First-principles data

According to ωB97M-V//ωB97X-D3(BJ), the gas-phase ion-pair formation e⁻ + Ir(iPr-amd)(C2H4) → Ir(iPr-amd)⁻ (rearranged) + C2H4⁺ + e⁻ (iPr-amd: N,N'-diisopropylacetamidinato) (remark: not checked against measurements; includes a large, rough spin-orbit shift; a ground state's spin is unsure) has a 0 K thermochemical threshold energy of 12.01 eV. At the CCSD(T)//ωB97X-D3(BJ) level, the gas-phase dissociative ionization e⁻ + AlCl2(OtBu) → AlCl2 + OtBu⁺ (rearranged) + 2 e⁻ (remark: not checked against measurements) shows a 0 K thermochemical threshold energy of 10.98 eV. At the r2SCAN-D4//ωB97X-D3(BJ) level, the gas-phase dissociative ionization e⁻ + Ti(NH2)3(NMe2) → Ti(NH2)3 + NMe2⁺ (rearranged) + 2 e⁻ (remark: not checked against measurements) shows a 0 K thermochemical threshold energy of 9.18 eV. At the CCSD(T)//ωB97X-D3(BJ) level, the gas-phase dissociative ionization e⁻ + Ga(NMe2)2 → Ga(NMe2) + NMe2⁺ (rearranged) + 2 e⁻ (remark: not checked against measurements) shows a 0 K thermochemical threshold energy of 6.83 eV. According to ωB97M-V//ωB97X-D3(BJ), the gas-phase dissociative ionization e⁻ + SiF3(hmds) → SiF2(hmds) + F⁺ + 2 e⁻ (hmds: bis(trimethylsilyl)amido) (remark: not checked against measurements) has a 0 K thermochemical threshold energy of 24.52 eV. According to B2GP-PLYP-D3(BJ)//ωB97X-D3(BJ), the gas-phase dissociative ionization e⁻ + MoO2H(iPr-amd) → MoO2H⁺ (rearranged) + iPr-amd + 2 e⁻ (iPr-amd: N,N'-diisopropylacetamidinato) (remark: not checked against measurements) has a 0 K thermochemical threshold energy of 13.18 eV. According to PBE0-D3(BJ)//ωB97X-D3(BJ), the gas-phase ion-pair formation e⁻ + ScCp2(SiH3) → ScCp(SiH3)⁺ + Cp⁻ + e⁻ (remark: not checked against measurements) has a 0 K thermochemical threshold energy of 8.65 eV. According to PBE0-D3(BJ)//ωB97X-D3(BJ), the gas-phase ion-pair formation e⁻ + Sc(OH)(OiPr)2 → Sc(OH)(OiPr)⁺ + OiPr⁻ + e⁻ (remark: not checked against measurements) has a 0 K thermochemical threshold energy of 8.87 eV.